Computed values

BEEF-vdW gives NiTi3S6 (R-3) a D(E) averaged from about 0.4 eV below to about 0.4 eV above E_F of 0.483 states/eV per atom.
HSEsol gives the Pb3Se2Te(110) surface (P2/m) (t_film = 11.4 Å) an IP of 5.0 eV.